Calculated properties

Formula	Symmetry	Case	Method	Largest spin moment on one atom [μB]	Energy relative to the unstrained cell [meV/atom]	Mean in-plane stress, positive in tension [GPa]
NiVO4	Imma	biaxially strained by -2.4% in the (001) plane	r2SCAN	0.862	22.02	-15.14